Simulation summary

crystal & system & method & angle C-B-N [degrees] & θ_Cl-B-Cl [degrees] & minimum bond angle θ(Cl–B–N) [degrees] & max. bond angle Cl-B-N [degrees] \\
\hline
gaseous BCl2(dmp)⁺ & doublet, cation of: dichloro(3-dimethylaminopropyl)borane & ωB97X-D3(BJ) & 93 & 119 & 115 & 118 \\